Computed values

Formula; System; Method; Remark; Result
3C polytype of SiC (F-43m) with boron substituting for 3.7% of the silicon at a dopant density of 1.8×10²¹ cm⁻³; neutral dopants arranged periodically, cell fixed to the undoped r2SCAN cell; r²SCAN; the same calculation in HSE06 missed its lab check; effect of spin-orbit interaction on the optical effective mass m*_opt (pure host, rigid bands, equal hole count) 0.0 %
bulk SiGe (F-43m) in which In substitutes for 6.25% of the Ge (N_In = 1.5×10²¹ cm⁻³); atomically ordered alloy, neutral dopants on a regular lattice, r2SCAN cell of the dopant-free crystal; r²SCAN; the same calculation in HSE06 missed its lab check; effect of spin-orbit interaction on the optical effective mass m*_opt (pure host, rigid bands, equal hole count) 5 %
GaN (P63mc) with Mg on 6.25% of the Ga sites (2.7×10²¹ cm⁻³); periodic array of neutral dopants, at the undoped r2SCAN lattice; r²SCAN; the same calculation in HSE06 missed its lab check; effect of spin-orbit interaction on the optical effective mass m*_opt (pure host, rigid bands, equal hole count) 0.0 %
Ge:B (Fd-3m, [B] = 3.4×10²⁰ cm⁻³, 0.781% of Ge sites); periodic array of neutral dopants, at the undoped r2SCAN lattice, conduction band edge taken at L; r²SCAN; the same calculation in HSE06 missed its lab check; effect of spin-orbit interaction on the optical effective mass m*_opt (pure host, rigid bands, equal hole count) 18 %
hexagonal GaN (P63mc) in which Te substitutes for 1.39% of the N (dopant concentration 6.1×10²⁰ cm⁻³); neutral dopants arranged periodically, cell fixed to the undoped r2SCAN cell; r²SCAN; the same calculation in HSE06 missed its lab check; change in the electron optical mass on including SOC (rigid bands of the undoped host filled with as many electrons) 0.0 %
β-Ga2O3 (space group C2/m) doped with 6.3×10²⁰ cm⁻³ Zr substituting for 1.67% of the Ga; periodic array of neutral dopants, site beside 6 O, at the undoped r2SCAN lattice; r²SCAN; the same calculation in HSE06 missed its lab check; change in the electron optical mass on including SOC (rigid bands of the undoped host filled with as many electrons) 0.0 %
SiGe (F-43m) with Ga on 6.25% of the Si sites (1.5×10²¹ cm⁻³); ordered alloy, periodic array of neutral dopants, at the undoped r2SCAN lattice; r²SCAN; the same calculation in HSE06 missed its lab check; effect of spin-orbit interaction on the optical effective mass m*_opt (pure host, rigid bands, equal hole count) 5 %
3C-SiC (F-43m) with Te on 3.12% of the Si sites (1.5×10²¹ cm⁻³); periodic array of neutral dopants, at the undoped r2SCAN lattice, site symmetry -43m; r²SCAN; "the same calculation in HSE06 missed its lab check; another form is close in energy, and other methods may prefer it"; change in the electron optical mass on including SOC (rigid bands of the undoped host filled with as many electrons) 0.0 %
GaAs (F-43m) with Cd on 3.12% of the Ga sites (6.9×10²⁰ cm⁻³); periodic array of neutral dopants, at the undoped r2SCAN lattice; r²SCAN; the same calculation in HSE06 missed its lab check; effect of spin-orbit interaction on the optical effective mass m*_opt (pure host, rigid bands, equal hole count) 23 %
Ta-substituted β-Ga2O3 (C2/m, Ta on Ga sites, Ta/(Ta+Ga) = 4.17 at.%, 1.6×10²¹ cm⁻³); periodic array of neutral dopants, site beside 6 O, at the undoped r2SCAN lattice; r²SCAN; the same calculation in HSE06 missed its lab check; change in the electron optical mass on including SOC (rigid bands of the undoped host filled with as many electrons) 0.0 %
hexagonal GaN (P63mc) in which Sn substitutes for 1.39% of the Ga (dopant concentration 6.1×10²⁰ cm⁻³); neutral dopants arranged periodically, cell fixed to the undoped r2SCAN cell; r²SCAN; the same calculation in HSE06 missed its lab check; change in the electron optical mass on including SOC (rigid bands of the undoped host filled with as many electrons) 0.0 %
W-doped In2O3 (Ia-3, 9.5×10²⁰ cm⁻³, 3.12% of In sites substituted); periodic array of neutral dopants, site beside 6 O, at the undoped r2SCAN lattice, site symmetry 2; r²SCAN; "the same calculation in HSE06 missed its lab check; another form is close in energy, and other methods may prefer it"; change in the electron optical mass on including SOC (rigid bands of the undoped host filled with as many electrons) 0.0 %